formula, space group, functional, remark, energy of mixing from Sc4HfN4 and Lu4HfN4 in the I4/m structure [meV/atom]
LuSc3HfN4, Cm, OFR2, doubtful: it includes the strain energy of another functional's geometry, 10.36